Q: What does MACE-MPA-0 (machine-learned potential) give for intermetallic Co4CuAgSn8 in C2/m?
A: The bulk modulus K is 86 GPa.

Task: estimate the PET-OMAD-S (machine-learned potential) result for intermetallic NbAu8 in I4/mmm.
Answer: Hill-averaged shear modulus G_H 22.91 GPa, Young's modulus (Voigt–Reuss–Hill average) 65.70 GPa, elastic constant C11 187.4 GPa, elastic constant C12 148.6 GPa, elastic constant C13 159.9 GPa and elastic constant C33 180.7 GPa